Simulation summary

## ordered RuAl0.75In2.25 (space group P1), +2.4% biaxial strain parallel to (001)
DFT-PBEsol results
lowest zone-center optical phonon frequency (negative if imaginary): 46.61 cm^-1